Simulation summary

Sc4TiVPt6 (C2/m) was studied in PBEsol, where its bulk modulus B_0 equals 161 GPa.
Within PET-OMat-S (machine-learned potential), CdMg4Se4Te (Imm2, No. 44) (remark: without LO-TO splitting) is found to have a highest phonon wavenumber at q = 0 (without LO–TO splitting) of 307 cm-1.